DFT results

According to SOGGA11-X, Hf2Pt4S16TiZr in C2/m (remark: doubtful: it includes the strain energy of another functional's geometry) has a HfZrPt2S8–HfTiPt2S8 mixing energy (P2/m endmembers as reference) of 0.026 meV atom⁻¹.